Formula & Symmetry & Functional & E$_{form}$ [eV/atom] \\
\hline
LiCNi3 & Pm-3m & DFT-LDA & -0.1 \\